Within r2SCAN meta-GGA, EuCuP (P63/mmc) is found to have a total magnetic moment per atom of 2.34 Bohr magnetons per atom. wurtzite CoO was studied in r2SCAN+U, where its total magnetic moment per atom equals 0.00 Bohr magnetons per atom. Within r2SCAN+rVV10, CuPt3O8 (R-3m) is found to have a total magnetic moment per atom of 0.00 Bohr magnetons per atom. ZnV3O8 (P1) was studied in r2SCAN meta-GGA, where its total magnetic moment per atom equals 0.08 Bohr magnetons per atom. Within r2SCAN meta-GGA, CaRuO3 (Pnma) is found to have a total magnetic moment per atom of 0.40 Bohr magnetons per atom. Ba6Mo3O14 (P3) was studied in r2SCAN+U, where its total magnetic moment per atom equals 0.00 Bohr magnetons per atom. ZrAl3-type MnPd3 was studied in r2SCAN meta-GGA, where its total magnetic moment per atom equals 0.00 Bohr magnetons per atom. Within r2SCAN+rVV10, Ti3Te5 (P-1) is found to have a total magnetic moment per atom of 0.14 Bohr magnetons per atom. Within r2SCAN meta-GGA, CePdAs (P63/mmc) is found to have a total magnetic moment per atom of 0.34 Bohr magnetons per atom. Within r2SCAN+rVV10, SnIrS4 (C2/m) is found to have a total magnetic moment per atom of 0.05 Bohr magnetons per atom. Within r2SCAN+U, Mn3Nb6O11 (P-3m1) is found to have a total magnetic moment per atom of 0.00 Bohr magnetons per atom. Ba3CrO5 (I4/mcm) was studied in r2SCAN+U, where its total magnetic moment per atom equals 0.00 Bohr magnetons per atom.